Compound & System & Functional & Remark & Result \\
\hline
clean Cu₂O(111) & ordered monolayer of the thiol C10H5F17S (R-SH → RS* + H*, R = 1H,1H,2H,2H-perfluorodecyl, H* on a surface anion), coverage 2.15 molecules nm⁻², 2 per surface cell & optB88-vdW on rev-vdW-DF2 geometries & this kind of calculation missed its lab check; such changes were mostly too negative; a non-stoichiometric surface may be more stable; includes a rearrangement of the surface & change in work function after coating, taken as the vacuum-level step with band bending neglected -0.73 eV \\
(0001)-oriented α-Al₂O₃ with a hydroxylated surface (15.3 bridging OH sites/nm²) & ordered monolayer of the aminosilane C22H49NSi (O-H* + R-SiMe2(NMe2) → O-SiMe2R* + HNMe2, R = octadecyl), coverage 2.04 molecules nm⁻², 2 per surface cell & optB88-vdW on rev-vdW-DF2 geometries & this kind of calculation missed its lab check; such changes were mostly too negative & change in work function after coating, taken as the vacuum-level step with band bending neglected 0.35 eV \\
bare Mo(110) & ordered monolayer of the phosphonic acid C11H25O3P (R-PO(OH)2 → RPO3H* + ½ H2, R = undecyl), 4.09 molecules per nm², 2 per cell & BEEF-vdW on rev-vdW-DF2 geometries & this kind of calculation missed its lab check; such changes were mostly too negative & work function shift ΔΦ on coating -2.21 eV \\
unmodified copper (111) & ordered monolayer of the phosphonic acid C6H7O3P (R-PO(OH)2 → RPO3H* + ½ H2, R = phenyl), coverage 3.64 molecules nm⁻², 1 per surface cell & BEEF-vdW on rev-vdW-DF2 geometries & this kind of calculation missed its lab check; such changes were mostly too negative & work function shift ΔΦ on coating -1.16 eV \\